Computed values

monoclinic La3N2 (C2/m), (131) slab by r2SCAN+rVV10 → surface energy 0.8 J m-2
cubic Nb4Zn2C (Fd-3m), (311) slab by r2SCAN meta-GGA → surface energy 2.4 J m-2
Sc4Rh7Ge6 (Im-3m), (100) surface by r2SCAN meta-GGA → surface energy 1.9 J m-2
monoclinic Ni3In2O8 (C2/m), (201) slab by r2SCAN meta-GGA → surface energy 1.1 J m-2